DFT results

| Formula | Symmetry | Case | Theory | Volume [Å³/atom] |
|---|---|---|---|---|
| RbMg4P2Sb | #123 | - | r2SCAN+D3(BJ) | 26.1 |
| ordered Ga0.25Al0.75As0.25Sb0.75 | #156 | +2.4% uniaxial strain along [0001] | revM06 | 27.6 |
| MgY3C (magnesium yttrium carbide) | #221 | +1% uniaxial strain along [110] | r2SCAN-L | 24.7 |
| Ga5Al2P3Sb4 | R3m | at 3 GPa | PET-OMAD-S+D3(BJ) (machine-learned potential) | 23.0 |